First-principles data

compound & symmetry & system & functional & remark & result \\
\hline
litharge (PbO) & - & ε = +3% along [001], all other strain components zero & rev-vdW-DF2 & doubtful: the pseudopotential, basis or grid may have caused an error & energy relative to the unstrained cell 0.429 meV/atom; uniaxial stress, positive in tension 0.500 GPa \\
InGa₂Al₃As₄Sb₂ & Cm, No. 8 & -1.5% [100] uniaxial strain & PBEsol & - & energy relative to the unstrained cell 1.562 meV/atom; uniaxial stress, positive in tension -1.298 GPa \\
Al₅PBi₂Sb₂ & R3m, No. 160 & +1.6% equibiaxial strain in (0001) & GAM & - & energy relative to the unstrained cell 4.387 meV/atom; mean in-plane stress, positive in tension 1.474 GPa \\
BaSr2CaTe4 & P2/m & +0.5% biaxial strain in the (100) plane & r2SCAN & - & energy relative to the unstrained cell 0.345 meV/atom; mean in-plane stress, positive in tension 0.289 GPa \\
GeSi8C & R3m & +1% biaxial strain in the (10-10) plane & HSE12s & - & energy relative to the unstrained cell 2.586 meV/atom; mean in-plane stress, positive in tension 2.277 GPa \\
1T-HfS₂ & - & +0.75% [112̄0] uniaxial strain & rev-vdW-DF2 & - & energy relative to the unstrained cell 0.469 meV/atom; uniaxial stress, positive in tension 0.994 GPa \\
beta-PbO₂ & P4₂/mnm, No. 136 & +1.5% equibiaxial strain in (110) & PET-MAD-S 1.6+D3(BJ) (machine-learned potential) & - & energy relative to the unstrained cell 7.170 meV/atom; mean in-plane stress, positive in tension 5.284 GPa \\
Bi₄SeTe₅ & R3̄m, No. 166 & +1.6% [11̄00] uniaxial strain & r2SCAN+rVV10 & - & energy relative to the unstrained cell 1.431 meV/atom; uniaxial stress, positive in tension 0.853 GPa \\
wurtzite MgTe & - & +3% [112̄0]/[0001] shear strain & r2SCAN & - & energy relative to the unstrained cell 1.105 meV/atom; shear stress 0.350 GPa \\
SnSi₅C₆ & P3m1, No. 156 & -2.4% equibiaxial strain in (0001) & r2SCAN & - & energy relative to the unstrained cell 23.33 meV/atom; mean in-plane stress, positive in tension -14.40 GPa \\
Ga₂AlNP₂ & P3m1, No. 156 & +3% equibiaxial strain in (0001) & PBEsol+D3 & - & energy relative to the unstrained cell 18.21 meV/atom; mean in-plane stress, positive in tension 5.433 GPa \\
Ga3AlAs2Sb2 & Pmm2 & +0.8% biaxial strain in the (100) plane & MACE-MPA-0+D3(BJ) (machine-learned potential) & - & energy relative to the unstrained cell 1.206 meV/atom; mean in-plane stress, positive in tension 0.932 GPa \\
SnGe₃SeTe₃ & Pm, No. 6 & -0.5% equibiaxial strain in (001) & r2SCAN+rVV10 & - & energy relative to the unstrained cell 0.348 meV/atom; mean in-plane stress, positive in tension -0.396 GPa \\
3R-MoSe₂ & - & ε = -3% along [112̄0], all other strain components zero & rVV10 & - & energy relative to the unstrained cell 10.52 meV/atom; uniaxial stress, positive in tension -5.503 GPa \\
CdSiPBi & I2₁2₁2₁, No. 24 & +2.4% [010] uniaxial strain & PBEsol & - & energy relative to the unstrained cell 2.239 meV/atom; uniaxial stress, positive in tension 1.164 GPa \\
Cd₂Zn₃Te₅ & I4̄m2, No. 119 & +1.2% [100]/[001] shear strain & AM05 & - & energy relative to the unstrained cell 0.390 meV/atom; shear stress 0.307 GPa \\
orthorhombic tridymite (SiO2) & C2221 & -1% biaxial strain in the (001) plane & PET-OMat-S (machine-learned potential) & - & energy relative to the unstrained cell 0.712 meV/atom; mean in-plane stress, positive in tension -0.710 GPa \\
RbNaMgO₂ & C2/c, No. 15 & +3% equibiaxial strain in (001) & PBEsol+D3(BJ) & - & energy relative to the unstrained cell 8.506 meV/atom; mean in-plane stress, positive in tension 3.027 GPa \\
rock-salt MgO & - & +3% [001]/[110] shear strain & rigid-ion Morse (force field) & - & energy relative to the unstrained cell 2.814 meV/atom; shear stress 3.155 GPa \\
B2 CoAl & Pm3̄m, No. 221 & +3% biaxial strain in (111), no Poisson relaxation & MACE-MPA-0 (machine-learned potential) & - & energy relative to the unstrained cell 27.45 meV/atom; mean in-plane stress, positive in tension 11.60 GPa \\
rutile SnO2 & P42/mnm & -1.2% biaxial strain in the (100) plane & PET-OMat-S+D3(BJ) (machine-learned potential) & - & energy relative to the unstrained cell 2.606 meV/atom; mean in-plane stress, positive in tension -3.072 GPa \\
SnB2TiO6 & R-3 & -0.8% biaxial strain in the (11-20) plane & PBEsol & - & energy relative to the unstrained cell 0.990 meV/atom; mean in-plane stress, positive in tension -1.815 GPa \\
LiNbO2 & P63/mmc & +3% uniaxial strain along [11-20] & r2SCAN & - & energy relative to the unstrained cell 10.18 meV/atom; uniaxial stress, positive in tension 11.55 GPa \\
Al₃PSb₂ & Imm2, No. 44 & +1.5% equibiaxial strain in (001) & PBEsol & - & energy relative to the unstrained cell 3.169 meV/atom; mean in-plane stress, positive in tension 1.302 GPa \\
In₅Al₂P₄As₃ & R3m, No. 160 & +2.4% biaxial strain in (0001), no Poisson relaxation & PBEsol & - & energy relative to the unstrained cell 13.60 meV/atom; mean in-plane stress, positive in tension 3.439 GPa \\
SrAl₂Te₄ & I422, No. 97 & -1.5% equibiaxial strain in (001) & r2SCAN-L & - & energy relative to the unstrained cell 2.755 meV/atom; mean in-plane stress, positive in tension -0.799 GPa \\
HgZn₃STe₃ & P3m1, No. 156 & +1.6% equibiaxial strain in (101̄0) & MACE-MPA-0 (machine-learned potential) & - & energy relative to the unstrained cell 3.258 meV/atom; mean in-plane stress, positive in tension 1.115 GPa \\
Sr₂RuH₆ & Fm3̄m, No. 225 & +3% biaxial strain in (001), no Poisson relaxation & r2SCAN+D3(BJ)-ATM & - & energy relative to the unstrained cell 8.710 meV/atom; mean in-plane stress, positive in tension 3.658 GPa \\
AlPO₄ & P2₁, No. 4 & +2.4% biaxial strain in (001), no Poisson relaxation & SOGGA & - & energy relative to the unstrained cell 0.659 meV/atom; mean in-plane stress, positive in tension 0.528 GPa \\
galena (PbS) & Fm-3m & -1% biaxial strain in the (111) plane & PBEsol & - & energy relative to the unstrained cell 1.357 meV/atom; mean in-plane stress, positive in tension -0.819 GPa \\
CaGe & Cmcm, No. 63 & +3% equibiaxial strain in (001) & MACE-MPA-0 (machine-learned potential) & - & energy relative to the unstrained cell 13.06 meV/atom; mean in-plane stress, positive in tension 2.629 GPa \\
3R-CuAlO₂ & - & -2% [0001] uniaxial strain & PBEsol & - & energy relative to the unstrained cell 6.941 meV/atom; uniaxial stress, positive in tension -11.02 GPa \\